compound; case; theory; remark; result
Ga at the coincidence interface of Mo(001) with TiN(001); most stable site, one solute atom per 0.79 nm², matched at 8:9 surface cells, rotated by 45°, TiN strained by -0.7% and -0.7%; r²SCAN; an idealized interface, with no sites tried inside the TiN; "minimum Ga-Mo distance from the solute 2.64 Å; minimum Ga-Ti distance from the solute 2.65 Å; minimum Ga-N distance from the solute 3.46 Å; net Bader charge of the Ga solute -0.65 e; Voronoi volume of the Ga solute 15.4 Å3"
Ga atom at the Σ3 twist boundary on the (110) plane of bcc Mo; most stable site, solute coverage of 1 atom per 0.84 nm²; r²SCAN; -; "minimum Ga-Mo distance from the solute 2.70 Å; net Bader charge of the Ga solute -0.26 e; Voronoi volume of the Ga solute 15.9 Å3"